Computed values

At the HSE06 level, In3 Sc1 Ti3(101̄1) surface (No. 176) (7.8 Å thick film) shows a vacuum work function of 3.9 eV.
According to HSE06, the (001) surface of MgAgF4 (P21/c) (10.8 Å film) has a vacuum work function of 7.4 eV.
At the HSE06 level, C2 Mo1 Sc1(112̄0) surface (No. 194) (7.8 Å thick film) shows a vacuum work function of 3.6 eV.
According to HSE06, the (110) surface of HfNbMnCo (F-43m) (8.7 Å film) has a vacuum work function of 4.3 eV.
At the LDA level, a two-dimensional crystal of Hf2 Te8 Ti1 Zr1 (No. 12) (2L) shows a vacuum work function of 5.1 eV.
At the vdW-DF level, La6 S2 Se1 Te3(0 1 0) surface (No. 12) (12.9 Å thick film) (remark: doubtful) shows a vacuum work function of 2.4 eV.
According to optPBE-vdW, Co2 Sn4 Zn1(101̄1) surface (No. 166) (10.8 Å thick film) has a vacuum work function of 4.5 eV.
At the HISS level, Mn1 Sn1(101̄0) surface (No. 191) (12.3 Å thick film) (remark: doubtful) shows a vacuum work function of 4.3 eV.
According to r²SCAN, C1 Nb6 P2(1 1 0) surface (No. 12) (9.5 Å thick film) has a vacuum work function of 3.7 eV.
At the r²SCAN level, a (010)-oriented slab of Ga2 Ir1 O6 (film thickness ~10 Å, plane indexed on the ordered lattice, S replacing the outermost O atoms) (remark: doubtful) shows a vacuum work function of 6.3 eV.
At the LDA level, a sheet of Hf2SiAsTe2 (P-4m2) (1 layer) shows a vacuum work function of 4.6 eV.
At the PBEsol level, a (100)-oriented slab of Al7 Ca3 Mg2 (film thickness ~14 Å, plane indexed on the ordered lattice, Sn replacing the outermost Al atoms) (remark: doubtful: a label or description may not fit the structure that was computed) shows a vacuum work function of 3.5 eV.
At the r²SCAN+D3(BJ)-ATM+SOC level, In1 Sr3 Zn1(0 0 1) surface (No. 63) (11.3 Å thick film) shows a vacuum work function of 2.9 eV.
According to r²SCAN, Ca4 In1 Pd1(0 0 1) surface (No. 15) (11.2 Å thick film) has a vacuum work function of 2.9 eV.
According to r²SCAN+rVV10, Cr1 V11(0 1 0) surface (No. 65) (6.3 Å thick film) has a vacuum work function of 5.0 eV.
At the PBEsol level, Cu1 Ti1 Zr1(1 0 0) surface (No. 129) (7.6 Å thick film) shows a vacuum work function of 3.6 eV.
According to r²SCAN+SOC, Ag1 Sr2 Zn1(1 1 0) surface (No. 123) (10.9 Å thick film) has a vacuum work function of 2.7 eV.
According to LDA, Po(112̄0) surface (No. 166) (11.9 Å thick film) (remark: doubtful) has a vacuum work function of 4.6 eV.
At the PBEsol level, B1 C3 Sc3(1 1 0) surface (No. 123) (7.0 Å thick film) shows a vacuum work function of 3.8 eV.
According to PBEsol, C1 Hf2(112̄0) surface (No. 166) (8.1 Å thick film) has a vacuum work function of 3.3 eV.
According to HSE06, Co1 Ge1 Zr1(0 1 0) surface (No. 62) (9.7 Å thick film) has a vacuum work function of 4.3 eV.
At the HSE06 level, Al1 Ca1 Cu1(1 0 0) surface (No. 62) (7.0 Å thick film) shows a vacuum work function of 3.7 eV.
At the SOGGA level, Pt2 Se3 Ta1 Te3(0 1 0) surface (No. 8) (3.8 Å thick film) shows a vacuum work function of 5.3 eV.
According to r²SCAN, the (101) surface of W3RuIr2 (P4/mmm) (8.0 Å film) has a vacuum work function of 4.6 eV.
At the r²SCAN+SOC level, Ag3 W5(1 0 0) surface (No. 71) (8.3 Å thick film) shows a vacuum work function of 4.1 eV.
At the PBEsol level, the (001) surface of AgAl8 (I4/mmm) (8.0 Å film) shows a vacuum work function of 4.4 eV.
At the r²SCAN+rVV10 level, Cu1 Ge2 Mg2 Ni1(0 1 0) surface (No. 72) (18.5 Å thick film) shows a vacuum work function of 3.8 eV.
According to r²SCAN+D3(BJ)-ATM, Mg3 Y2(1 1 0) surface (No. 123) (10.5 Å thick film) has a vacuum work function of 3.6 eV.
At the HSE06 level, Fe5 Ir1(1 0 0) surface (No. 65) (8.1 Å thick film) shows a vacuum work function of 4.9 eV.
According to BEEF-vdW, Co5 Ni1(101̄0) surface (No. 189) (3.7 Å thick film) has a vacuum work function of 4.5 eV.
According to r²SCAN, In3 Sc2(1 1 0) surface (No. 83) (10.0 Å thick film) has a vacuum work function of 3.5 eV.
At the r²SCAN+rVV10 level, a two-dimensional crystal of P1 Te2 Ti2 (No. 166) (number of layers: 1) shows a vacuum work function of 5.0 eV.